| Compound | Symmetry | Theory | Energy of mixing from AsP5 and AsSb5 in the Cm structure [meV/atom] |
|---|---|---|---|
| AsP3Sb2 | Cm | rev-vdW-DF2 | 53.27 |